crystal; space group; theory; remark; formation energy [eV per atom]
HfAuAg; P4/nmm; PBEsol; -; -0.33
Sr2CaTaO6; #12; TPSS; doubtful: it includes the strain energy of another functional's geometry; -2.82
Mg6SnO8; Fm-3m; PBEsol; -; -2.56
Ca2Pd3Sn2; #160; SevenNet-0 (machine-learned potential); -; -0.74
LiLa2TaO6; #148; HSE06; doubtful: it includes the strain energy of another functional's geometry; -3.26
Ba2SiTeS3; #9; HSE06; doubtful: it includes the strain energy of another functional's geometry; -1.62
ordered ZnS0.25Se0.5Te0.25; #38; PBEsol; -; -0.60
Sc5SeS5; P-1; r²SCAN; -; -2.16
ordered Hf3.5Zr0.5SiC2; #8; r²SCAN; -; -0.92
W6Mo; #139; HSE06; doubtful: it includes the strain energy of another functional's geometry; 0.00
Ba2CuAsO; P21/m; AM05; doubtful: it includes the strain energy of another functional's geometry; -1.36
Hf4P5; I4/m; HSE06; doubtful: it includes the strain energy of another functional's geometry; -1.21
SrCo2Ga5; #71; r²SCAN+rVV10; -; -0.30
Au8Sn; #139; r²SCAN+SOC; doubtful: it includes the strain energy of another functional's geometry; 0.02
ZnPbAsSb; #24; r²SCAN; -; -0.06
HfNb4N5; #87; SevenNet-l3i5 (machine-learned potential); -; -1.13
In3Te; #62; BEEF-vdW; doubtful: it includes the strain energy of another functional's geometry; -0.07
Ti8Co6PdPt; P2/m; MACE-MPA-0 (machine-learned potential); -; -0.43
La3Al3Ga; #44; PBEsol; -; -0.43
Ti2WRu; #123; HSE06; doubtful: it includes the strain energy of another functional's geometry; -0.42
ScAg8Zn2; #12; HSE06; doubtful: it includes the strain energy of another functional's geometry; -0.09
Nb2Te3; #11; PET-OMAD-S (machine-learned potential); -; -0.46
Y5ScGa2O2; #38; MACE-MPA-0 (machine-learned potential); -; -1.51
ordered Cd2Zr0.25Ti0.75O4; #3; r²SCAN; -; -2.20